DFT results

Al<sub>2</sub>In<sub>3</sub>AsSb<sub>4</sub> (I-4m2) was studied in HSE06 hybrid DFT, where its lattice parameter a equals 4.458 Å, its cell length c equals 31.37 Å, its calculated density equals 5.115 g/cm³, its average nearest-neighbor distance equals 2.705 Å and its minimum interatomic distance equals 2.570 Å.
Within r2SCAN meta-GGA, Pt substituting for Pd (next to 10 Pd and 2 Te) in Pd7Te (Fm-3m) (14.3% Pt) is found to have a lattice parameter a of 7.955 Å, an average of the 12 shortest interatomic distances from the doping site of 2.813 Å and a relative change in mean atomic volume of 0.309 %.
Within r2SCAN meta-GGA, LiVO2 (I41/amd) is found to have a lattice parameter a of 3.990 Å and a cell length c of 8.536 Å.
Co<sub>2</sub>ZrP<sub>2</sub> (Fmmm) was studied in r2SCAN meta-GGA, where its lattice parameter a equals 5.227 Å, its b-axis length equals 5.229 Å, its cell length c equals 9.253 Å, its calculated density equals 7.118 g/cm³, its average nearest-neighbor distance equals 2.323 Å and its average nearest-neighbor distance around Zr (CN = 16) equals 2.905 Å.
Within HSE06 hybrid DFT, the point defect Sn<sub>V</sub> in V<sub>2</sub>CaO<sub>6</sub> (C2/c) (1 out of 8) is found to have a lattice parameter a of 10.76 Å, a b-axis length of 9.973 Å, a cell length c of 5.876 Å, an average of the 4 shortest interatomic distances from the doping site of 1.964 Å and a relative change in mean atomic volume of 2.519 %.
ordered In<sub>0.6</sub>Al<sub>0.4</sub>As (C2/m) was studied in r2SCAN meta-GGA, where its lattice parameter a equals 13.01 Å, its b-axis length equals 3.880 Å and its cell length c equals 9.650 Å.
Within r2SCAN meta-GGA, the point defect Li<sub>Zn</sub> in Zn<sub>4</sub>PdPt<sub>2</sub> (I4/mmm) (1 out of 16) is found to have a lattice parameter a of 6.152 Å, a cell length c of 5.696 Å, an average of the 12 shortest interatomic distances from the doping site of 2.792 Å and a relative change in mean atomic volume of -0.330 %.
The point defect Ga<sub>Al</sub> in AlIrLa (P-62m) (with 16.7% gallium) was studied in r2SCAN meta-GGA, where its lattice parameter a equals 7.146 Å, its cell length c equals 4.262 Å, its average of the 6 shortest interatomic distances from the doping site equals 2.826 Å and its relative change in mean atomic volume equals 0.208 %.